Computed values

| Compound | Space group | System | Theory | Remark | Result | lab value |
|---|---|---|---|---|---|---|
| HfZrIr<sub>4</sub>Zn<sub>2</sub> | P4/mmm, No. 123 | substitutional titanium on the zirconium site (Ti<sub>Zr</sub>), sublattice concentration 1/4 | PBEsol | - | energy of substitution -0.16 eV | - |
| CsLaTe<sub>2</sub> | R3m, No. 160 | - | PBEsol | - | elastic constant C<sub>33</sub> 47.12 GPa; elastic constant C<sub>44</sub> 14.18 GPa; Poisson's ratio (Voigt–Reuss–Hill average) 0.283; speed of sound (longitudinal, polycrystalline) 2.886 km/s; polycrystalline shear wave velocity 1.588 km/s; Debye temperature Θ<sub>D</sub> from the average sound velocity 151.8 K | - |
| Pt2SSe | P-4m2 | - | rev-vdW-DF2 | - | calculated highest occupied to lowest unoccupied eigenvalue gap 0.000 eV | - |
| Al<sub>4</sub>InGaP<sub>4</sub>As<sub>2</sub> | Cm, No. 8 | - | MACE-MPA-0 (machine-learned potential) | - | speed of sound (longitudinal, polycrystalline) 6.274 km/s; polycrystalline shear wave velocity 3.347 km/s; Debye temperature Θ<sub>D</sub> from the average sound velocity 394.6 K | - |
| NiCuS4 | C2/c | sheet, 1 layer | HISS | doubtful: the k-points may have missed a band edge, or a crossing of bands | calculated smallest valence-to-conduction band gap at the same k-point 0.249 eV | - |
| FePtPdNi5 | Amm2 | Zn substituting for Pt, 1 in 4 | r2SCAN | doubtful: the average over energy may be far from the value at the Fermi level itself, and can even change the other way | spin polarisation in the vicinity of the Fermi level -64.50 % | - |
| TiSi2 | P3212 | Ag substituting for Ti, 1 in 9 | r2SCAN+SOC | - | DOS within ~0.4 eV of E<sub>F</sub> 0.350 states/eV per atom | - |
| RuRhZnSn | F-43m, No. 216 | neutral tin monovacancy (V<sub>Sn</sub>), supercell size: 32 atoms | PBEsol | - | DOS within ~0.4 eV of E<sub>F</sub> 0.711 states/eV per atom | - |
| hexagonal La2O2S | P-3m1 | (11-20) surface, 6.0 Å film | r2SCAN | - | average distance from each atom to its closest neighbor 2.436 angstrom; geometric slab thickness excluding atomic radii 4.188 angstrom; smallest interatomic separation 2.264 angstrom | - |
| CaIrO<sub>3</sub> | - | slab cut parallel to the (001) plane, t ≈ 10 Å, outermost O atoms replaced with Se | PBEsol | - | E<sub>vac</sub> − E<sub>F</sub> 4.29 eV | - |
| CrTi2MoN4 | P3m1 | - | LDA | doubtful: it includes the strain energy of another functional's geometry | ΔH<sub>f</sub> -1.41 eV atom⁻¹ | - |
| Nb<sub>5</sub>W<sub>3</sub> | P4/mmm, No. 123 | neutral niobium monovacancy (V<sub>Nb</sub>) (site 1 of 3), Nb-rich case, periodic cell with 32 atoms | r2SCAN | - | defect formation energy 5.05 eV | - |
| Pb3S2Br2 | C2/m | - | HSE06 | - | a 14.02 angstrom; length of lattice vector b 4.237 angstrom; cell parameter along the c axis 8.165 angstrom; crystallographic density D<sub>x</sub> 5.911 g/cc; average distance from each atom to its closest neighbor 2.858 angstrom; conventional-cell β 101.6 deg | - |
| Ta<sub>2</sub>WMo<sub>3</sub>N<sub>4</sub> (1 1 0) surface | P4mm, No. 99 | 4.2 Å thick film | HSE06 | - | E<sub>vac</sub> − E<sub>F</sub> 3.32 eV | - |
| AgCd<sub>2</sub>GaSe<sub>4</sub> | I-42m, No. 121 | substitutional germanium on the gallium site (Ge<sub>Ga</sub>), sublattice concentration 1/5 | HSE06 | - | calculated largest gap near E<sub>F</sub> 0.820 eV; largest local spin magnetic moment μ<sub>spin</sub> 0.087 Bohr magnetons | undoped AgCd2GaSe4 (phase not stated): band gap 1.7 eV (293 K, approximate value) |
| K<sub>3</sub>Na<sub>3</sub>Pt<sub>3</sub>SbTe<sub>5</sub> | Cm, No. 8 | small pair separation | TM | doubtful: it includes the strain energy of another functional's geometry | defect–defect interaction energy (negative if attractive) -0.209 eV | - |
| BaZrO<sub>3</sub> (11-20) surface | R-3c, No. 167 | 11.8 Å thick film | r2SCAN | - | surface energy 1.32 J m⁻² | - |
| ordered Mg<sub>0.5</sub>Hg<sub>0.5</sub>Te | I-42d, No. 122 | - | N12 | - | lowest Γ-point phonon frequency excluding acoustic modes (imaginary reported as negative) 28.90 cm^-1 | - |
| RuIr3 | P63/mmc | Co substituting for Ir, 1 in 18 | LDA | doubtful: it includes the strain energy of another functional's geometry | energy of substitution 0.07 eV | - |
| BaSc2S3 | P-3m1 | Ta substituting for Sc, 1 in 8 | LDA | - | DOS within ~0.4 eV of E<sub>F</sub> 0.414 states/eV per atom | - |
| KYO<sub>2</sub> (11-20) surface | P6<sub>3</sub>/mmc, No. 194 | 3.4 Å thick film | LDA | - | EA 1.72 eV | - |
| Zr<sub>3</sub>Au<sub>2</sub>In | P4/mmm, No. 123 | - | vdW-DF3-opt2 | - | DOS within ~0.4 eV of E<sub>F</sub> 0.919 states/eV per atom | - |
| IrGe<sub>2</sub> | C2/m, No. 12 | neutral germanium monovacancy (V<sub>Ge</sub>) (site 3 of 3), supercell size: 36 atoms | PBEsol | - | DOS within ~0.4 eV of E<sub>F</sub> 0.416 states/eV per atom | - |
| Cd<sub>2</sub>Si<sub>2</sub>Sb<sub>3</sub>As | C2, No. 5 | - | SevenNet-l3i5 (machine-learned potential) | - | polycrystalline shear wave velocity 1.657 km/s; Debye temperature Θ<sub>D</sub> from the average sound velocity 179.4 K | - |
| ThPbI6 | P-31c | S substituting for I, 1 in 24 | vdW-DF2 | doubtful: it includes the strain energy of another functional's geometry | energy of substitution 1.59 eV | - |
| delafossite CuAlO2 | R-3m | Cr substituting for Al, 1 in 16 | PBEsol | - | cell spin magnetic moment 3 Bohr magnetons; largest local spin magnetic moment μ<sub>spin</sub> 2.488 Bohr magnetons | - |
| gittinsite (CaZrSi<sub>2</sub>O<sub>7</sub>) | - | - | HSE06+BSE | - | ground-state direct-exciton binding energy 1.373 eV; lowest optically allowed excitonic transition energy 5.436 eV; index of refraction n at a wavelength of 589 nm accounting for electron-hole attraction 1.858 | refractive index 1.736 (gittinsite, at 589 nm) |
| Y2RuNi3P4 | P-4m2 | neutral P interstitial, 30-atom cell, from the pure elements | PBEsol | - | defect formation energy 3.23 eV | - |
| HfCoAl<sub>2</sub> (0 0 1) surface | Cmcm, No. 63 | 6.6 Å thick film | LDA | - | calculated band-gap energy 0.00 eV | - |
| InAl2PAs2 | P3m1 | neutral As-on-In antisite (next to 3 As and 1 P), 48-atom cell, from the pure elements | PBEsol | - | defect formation energy 1.31 eV | - |
| PtSTe | P21/m | (010) surface, 13.6 Å film | PBEsol | - | average distance from each atom to its closest neighbor 2.432 angstrom; geometric slab thickness excluding atomic radii 11.59 angstrom; smallest interatomic separation 2.275 angstrom | - |
| Ti2AgAl3 | P3m1 | (11-20) surface, 8.7 Å film | HSE06 | - | DOS within ~0.2 eV of E<sub>F</sub> 0.434 states/eV per atom | - |